Crystal	Space group	Case	Method	Result
cementite-type Co3C	-	-	LDA	net moment 0.64 μB/atom
ordered Cd3Sb1.5As0.5	R-3m	-	MACE-MPA-0 (machine-learned potential)	elastic constant C44 6.73 GPa; Poisson's ratio (Hill average) 0.425; longitudinal speed of sound in a polycrystal 2.613 km/s; transverse speed of sound in a polycrystal 0.941 km/s; elastic Debye temperature 101.6 K
Pt5NiSn5	P21/m	-	PBE	lattice constant a 6.457 Å; lattice constant b 4.081 Å; lattice constant c 16.63 Å; β of the conventional cell 91.60 °
Ta4ZrCN4	R3m	at 7.5 GPa	SCAN	density of states within about 0.2 eV of the Fermi level 0.377 states/eV per atom